Computed values

When atomic Si on the Rh(211) stepped surface (Si coverage 1.4 atoms/nm², lowest-energy site) is calculated with r2SCAN+rVV10 on rescaled rev-vdW-DF2 geometries (remark: the same calculation in rev-vdW-DF2 missed its lab check on pure metals; the slab may have a lower magnetic state), the energy of Si(s) → adsorbed Si, negative if exothermic is -2.39 eV.

When the gas-phase conversion of SiH2I2 to PH2SiHI2 via protonolysis by PH3 with release of H2 is calculated with transition-state theory with Eckart tunneling on ωB97M-V//ωB97X-D3(BJ) (remark: this method missed its lab check on rates), the log10 of the ratio of reaction rate to collision rate at 100 °C in the high-pressure limit is -35.6, the log10 of the ratio of reaction rate to collision rate at 200 °C in the high-pressure limit is -29.3, the log10 of the ratio of reaction rate to collision rate at 300 °C in the high-pressure limit is -25.0 and the log10 of the ratio of reaction rate to collision rate at 400 °C in the high-pressure limit is -21.9.

When monolayer HfSSe on monolayer HfSe2, Se-Hf-S from the bottom, in AbC AbC stacking (site letters run upward, cations lowercase and anions uppercase, layers constrained to equal in-plane lattice constants) is calculated with rev-vdW-DF2 with spin-orbit coupling (remark: not checked against measurements), the E_VBM(Γ) − E_vac (top side) is -5.378 eV, the wavefunction weight on layer 1 from the bottom at the valence band edge Ev is 99 %, the wavefunction weight on layer 2 from the bottom at the valence band edge Ev is 1 %, the conduction band minimum at M relative to the top vacuum level is -5.207 eV, the layer 1 character of the conduction-band minimum (bottom layer = 1) is 46 % and the layer 2 character of the conduction-band minimum (bottom layer = 1) is 54 %.

When O2(ads) on bare α-phase Al2O3(1-102) (0.82 intact molecules per nm²) is calculated with HSE06-D3//r2SCAN+rVV10 (remark: not checked against measurements), the E_ads (negative for stable adsorption) is -0.21 eV.

When an O atom (neighbours Ga at 1.87 Å (which has 5 O), Ga at 1.92 Å (5 O), In at 2.10 Å (5 O)) in amorphous In-Ga-Zn oxide (In:Ga:Zn = 1:4:1) (defect-free, quenched sample 8) is calculated with r2SCAN ΔSCF (remark: not checked against measurements; a learned potential made the glass), the ΔBE(O 1s) relative to the O mean in the defect-free film is -0.27 eV.

When a Mn atom occupying a B lattice site in c-BN (spin magnetic moments of 2 and 1 μB in charge states +2 and +1, respectively) is calculated with HISS + one-dimensional multiphonon theory with HSE06 coupling (remark: other routes probably dominate; such values missed their lab check badly, and real capture can be far faster), the hole capture cross section by direct multiphonon emission at 300 K for the defect in charge state +1 is 4.1e-22 cm².

When an O atom (bonded to 2 In and 2 Ga; 2.78 Å from the defect) at an O vacancy (charge +2; the missing O was bonded to 2 In and 2 Ga; nearest metals In at 2.2 Å, Ga at 2.3 Å, Ga at 2.4 Å, In at 2.7 Å and Ga at 3.3 Å) in amorphous InGaZnO4 (a-InGaZnO4) is calculated with HSE06 on r2SCAN geometries (remark: such values missed their lab check; a learned potential made the glass), the ¹⁷O quadrupolar coupling constant C_Q is -3.44 MHz.

We ran PBEsol on a single W adatom at a B step (with a triangular microfacet) of Os(0001) (remark: the same calculation in r2SCAN+rVV10 missed its lab check on barriers) and found that its Ed on the upper terrace (hop mechanism) is 0.760 eV, its edge-diffusion activation barrier at the lower step edge (hop mechanism) is 1.100 eV, its energy barrier for an adatom at the upper step edge to hop down to the lower terrace is 1.054 eV, its Ehrlich–Schwoebel barrier for hopping (step-descent saddle energy minus terrace saddle energy) is 0.434 eV, its step-descent barrier by exchange, from the upper step edge is 1.045 eV and its Ehrlich–Schwoebel barrier for exchange (step-descent saddle energy minus terrace saddle energy) is 0.424 eV.

We ran rev-vdW-DF2 on the band of the C-H stretch of CH3 bonded to N (the highest in wavenumber of 3 such; 2 modes per cell) at the reacting site before the step NMe2* + H* → HNMe2 (earlier: HNMe2 dissociates at a bond to H) on bare (111)-oriented Ir (simulation cell of 1.0 nm²) (remark: not checked against measurements) and found that its IR intensity per cell with the field normal to the surface is 33 km/mol.

When the reaction O-H* + Si2Cl6 → O-Si(SiCl3)Cl2* + HCl (first ligand exchange; SiCl3 = trichlorosilyl) on OH-terminated amorphous HfO2 (6.7 OH nm⁻²) (simulation cell of area 1.19 nm²) is calculated with HSE06-D3(BJ)//r2SCAN+rVV10 (remark: one patch of a glass that a learned potential made; other bonds change too), the theoretical post-reaction bandgap of the thin slab with surface states included and any volatile product desorbed is 5.26 eV, the position of the slab's highest filled level on the vacuum scale following the reaction and release of any volatile product is -6.76 eV and the slab ε_LUMO referenced to the vacuum level (after the step, any evolved gas removed) is -1.50 eV.

We ran optB86b-vdW on r2SCAN geometries on Mn diffusion via vacancies in cubic CNb [Fm-3m] (substitutional on the C site, paired with a C vacancy, chemical potentials limited by the elemental phases or spontaneous vacancy formation, competing compounds neglected) (remark: the same calculation in r2SCAN missed its lab check; diffusion in real samples may be far faster) and found that its Nb-rich activation energy for diffusion via equilibrium vacancies is 1.91 eV and its C-rich activation energy for diffusion via equilibrium vacancies is 2.03 eV.

We ran transition-state theory with Eckart tunneling on PBE0-D3(BJ)//ωB97X-D3(BJ) on the gas-phase conversion of Sn(CH3)4 to Sn(HCOO)(CH3)3 via protonolysis by HCOOH with release of CH4 (remark: the same calculation in ωB97M-V missed its lab check on rates) and found that its log10 k_HPL at 100 °C (k in cm³/molecule/s) is -27.3, its log10 k_HPL at 200 °C (k in cm³/molecule/s) is -24.5, its log10 k_HPL at 300 °C (k in cm³/molecule/s) is -22.7 and its log10 k_HPL at 400 °C (k in cm³/molecule/s) is -21.3.

When an In atom (bonded to 5 O at 2.06 to 2.22 Å and 1 Cl at 2.45 Å; bonded to the added Cl; 4.0 Å into the bixbyite In2O3 from the interface) at an O vacancy with added Cl (charge +1; 2.5 Å into the bixbyite In2O3 from the interface) in a stack of In2O3(001) (bixbyite, Ia-3) with an amorphous Al2O3 overlayer is calculated with r2SCAN ΔSCF on HSE06 geometries (remark: atoms' shifts narrowly missed their lab check; one small model of the interface; includes a wider rearrangement of the stack), the In 3d core-level shift relative to the same atom in the defect-free structure is 0.50 eV.

We ran r2SCAN+rVV10 on the reaction Ga(CH3)3(g) → Ga(CH3)2* + CH3* (dissociative adsorption; Ga(CH3)2 goes to the As atom and CH3 to the In atom) at a threefold atom at the trench's edge and the dimer atom that it bears (bare In and bare As) on clean InAs(001)-β2(2×4) (surface supercell of 2.96 nm²) (remark: this method missed its lab check on barriers) and found that its activation energy with respect to the adsorbed reactant is 0.00 eV, its ETS relative to separated reactants is -0.82 eV, its reverse barrier is 0.36 eV and its overall activation energy, largest rise from any state to a later one is 0.00 eV.

When a Cl atom occupying an O lattice site adjacent to a H interstitial defect in cuprite (Cu2O) (charge 0, C1 symmetry, local vibrational mode: the highest of 3, mainly a stretch of Cu-H) is calculated with r2SCAN (remark: the structure may be metastable in r2SCAN; may depend on the cell's size and k-points), the harmonic vibrational frequency is 1559 cm-1 and the harmonic wavenumber with deuterium substituted for the hydrogen atom of the defect is 1110 cm-1.

We ran HSE06 ΔSCF on r2SCAN+rVV10 geometries on a surface O atom (bonded to H and 2 La, and to Al of the adsorbate; donating an H bond to O; 0.1 Å above the adsorbate-free surface's top heavy atom) beside the adsorbed product of the step O-AlMe2* + H2O → O-AlMe(OH)* + CH4 (earlier: AlMe3 monomer binds at O-H and loses Me as CH4) on hydroxylated h-La2O3(0001) with 10.0 OH nm⁻² (coverage 0.83 × 10¹⁴ cm⁻²) (remark: its lab check passed, but had no case like this; one of several forms of this termination; the surface is metastable, as it has a lower form; the substrate's O line converged slowly; the product may have lower forms; a little less sure, as it converged slowly) and found that its O 1s BE shift from the substrate signal is 3.22 eV.